Within PBEsol, Ag impurity at the bcc-Mo Σ13(510)[001] STGB (one solute per 0.76 nm² of boundary area) (remark: only its sign in r2SCAN was checked against measurements) is found to have a Rice-Wang change in the work of separation per solute atom (negative if embrittling) (solute at its most stable site on either fracture surface) of -1.48 eV.
Sb segregated at the Σ5 (310)[001] symmetric tilt grain boundary in fcc Cu (one solute per 0.81 nm² of boundary area) was studied in RPBE (remark: only its sign in r2SCAN was checked against measurements), where its Rice-Wang change in the work of separation per solute atom (negative if embrittling) (solute left where the cleavage finds it) equals -0.63 eV.
Within r2SCAN, interstitial N at the (211) twin boundary in C11b MoSi2 (one solute atom per 0.85 nm²) (remark: not checked against measurements) is found to have a Rice-Wang change in the work of separation per solute atom (negative if embrittling) (solute left where the cleavage finds it) of -1.15 eV, a change in the work of separation per area (solute left where the cleavage finds it) of -0.22 J/m² and a free-surface segregation energy from an interstitial site in bulk MoSi2 (negative if bound) (solute left where the cleavage finds it) of -3.42 eV.
Within r2SCAN, Al solute at the Σ13 (31-40)/[0001] symmetrical tilt grain boundary of hcp Ru (one solute per 0.83 nm² of boundary area) (remark: only its sign was checked against measurements; the host has moments that may be an artifact) is found to have a Rice-Wang change in the work of separation per solute atom (negative if embrittling) (solute left where the cleavage finds it) of -0.39 eV and a change in the work of separation per area (solute left where the cleavage finds it) of -0.08 J/m².
Co at the coincidence-site interface formed by Ru(0001) and wurtzite-type AlN(000-1) with N termination (1 solute per 0.76 nm², 4:3 surface unit cell match, twist angle 30°, AlN strain 0.5% and 0.5%) was studied in PBEsol (remark: the same calculation in r2SCAN missed its lab check; an idealized interface, with no sites tried inside the AlN; includes a transfer of charge that parted faces wouldn't have), where its Rice-Wang change in the work of separation per solute atom (negative if embrittling) (solute on the AlN fracture surface) equals -0.87 eV.
Within PBEsol, oxygen impurity at the CSL Σ9 (114)[1-10] symmetric tilt boundary in fcc iridium (one solute per 1.25 nm² of boundary area) (remark: only its sign in r2SCAN was checked against measurements; the parted cell's thin grains changed as it relaxed) is found to have a Rice-Wang change in the work of separation per solute atom (negative if embrittling) (solute at its most stable site on either fracture surface) of -2.82 eV.
interstitial H at the Σ7 (321)[-111] symmetric tilt grain boundary in CsCl-type RuAl (one solute per 1.00 nm² of boundary area) was studied in r2SCAN (remark: not checked against measurements; the host has moments that may be an artifact), where its Rice-Wang change in the work of separation per solute atom (negative if embrittling) (solute left where the cleavage finds it) equals -0.61 eV, its change in the work of separation per area (solute left where the cleavage finds it) equals -0.10 J/m² and its free-surface segregation energy from an interstitial site in bulk RuAl (negative if bound) (solute left where the cleavage finds it) equals -1.05 eV.
F at the coincidence interface of Ir(111) with N-terminated TiN(111) (one solute atom per 1.02 nm², matched at 16:13 surface cells, rotated by 13.9°, TiN strained by 0.8% and 0.8%) was studied in RPBE (remark: the same calculation in r2SCAN missed its lab check; an idealized interface, with no sites tried inside the TiN), where its Rice-Wang change in the work of separation per solute atom (negative if embrittling) (solute on the Ir fracture surface) equals -0.97 eV.
Within PBEsol, Al substituting for Co at the coincidence interface of Si-terminated CoSi2(111) with β-Si3N4(0001) (1 solute per 0.49 nm², 4:1 surface unit cell match, twist angle 0°, Si3N4 strain -1.2% and -1.2%) (remark: the same calculation in r2SCAN missed its lab check; an idealized interface, with no sites tried inside the Si3N4; the fracture surfaces are metastable) is found to have a Rice-Wang change in the work of separation per solute atom (negative if embrittling) (solute on the CoSi2 fracture surface) of -0.42 eV.
Within RPBE, F at the coincidence interface of Mo(110) with TiN(001) (one solute atom per 0.84 nm², matched at 12:10 surface cells, rotated by 26.2°, TiN strained by -1.9% and -4.1%) (remark: the same calculation in r2SCAN missed its lab check; an idealized interface, with no sites tried inside the TiN; the fracture surfaces are metastable) is found to have a Rice-Wang change in the work of separation per solute atom (negative if embrittling) (solute on the Mo fracture surface) of -2.74 eV.
Sn substituting for Si at the (110) twin boundary in MnP-type NiSi (one solute atom per 0.68 nm²) was studied in PBEsol (remark: not checked against measurements; the fracture surfaces are metastable), where its Rice-Wang change in the work of separation per solute atom (negative if embrittling) (solute at its most stable site on either fracture surface) equals -1.59 eV.
Within PBEsol, interfacial N in the Mo(110)/Si3N4(0001) coincidence interface (beta polymorph of Si3N4) (1 solute per 1.05 nm², 15:2 surface unit cell match, twist angle 19.5°, Si3N4 strain 3.6% and 1.5%) (remark: the same calculation in r2SCAN missed its lab check; an idealized interface, with no sites tried inside the Si3N4; the fracture surfaces are metastable; includes a transfer of charge that parted faces wouldn't have) is found to have a Rice-Wang change in the work of separation per solute atom (negative if embrittling) (solute on the Si3N4 fracture surface) of 2.27 eV.
Within PBEsol, S substituting for Si at the (211) twin boundary in C11b WSi2 (one solute atom per 0.85 nm²) (remark: not checked against measurements) is found to have a Rice-Wang change in the work of separation per solute atom (negative if embrittling) (solute at its most stable site on either fracture surface) of -1.48 eV.